{"formula": "KWN2F", "sg": "P4/mmm", "xc": "DFT-LDA", "density of states N(E) averaged over approximately E_F ± 0.2 eV [states/eV per atom]": 0.308}
{"formula": "ilmenite-type ZnGeO3", "sg": "R-3", "experiment": "a = 4.957, c = 13.86 Å (ilmenite type, high-pressure phase)", "xc": "DFT (r2SCAN)", "density [g/cm³]": 6.233, "nearest-neighbor distance averaged over all atoms [Å]": 1.899, "lattice parameter along the a axis [Å]": 4.976, "lattice constant c [Å]": 13.86, "minimum distance from Zn to any other atom [Å]": 1.997}
{"formula": "NbW2MoSe8", "sg": "Pmm2", "case": "-3.6% uniaxial strain along [001]", "xc": "GFN1-xTB (tight binding)", "remark": "doubtful: the average over energy may be far from the value at the Fermi level itself, and can even change the other way", "density of states N(E) averaged over approximately E_F ± 0.4 eV [states/eV per atom]": 0.319}
{"formula": "Cd2Si2P3I3", "sg": "Cm", "case": "at 2 GPa", "xc": "DFT-LDA", "density of states N(E) averaged over approximately E_F ± 0.2 eV [states/eV per atom]": 0.284}
{"formula": "K4OI2", "sg": "I4/mmm", "case": "-2% biaxial strain in the (100) plane", "xc": "DFT (PBE)", "remark": "doubtful: the differences between the cells may be largely numerical noise or rounding", "harmonic average of the effective mass of holes over crystal directions [m_e]": 1.658}
{"formula": "In4Ga3P2As5", "sg": "R3m", "xc": "MACE-MPA-0 (machine-learned potential)", "K_0 [GPa]": 55}
{"formula": "InGa3Al2N6", "sg": "Cm", "case": "+2% uniaxial strain along [010]", "xc": "HSE06@PBE", "calculated E_gap [eV]": 3.01}
{"formula": "ordered Cd0.6Hg0.4S0.8Se0.2", "sg": "R3m", "xc": "Stillinger-Weber (force field)", "shear modulus (VRH average) [GPa]": 31.68, "aggregate Young's modulus Y (VRH) [GPa]": 81.16, "elastic stiffness c11 [GPa]": 107.9, "elastic stiffness c12 [GPa]": 40.44, "elastic stiffness c13 [GPa]": 37.14, "elastic stiffness c33 [GPa]": 110.6}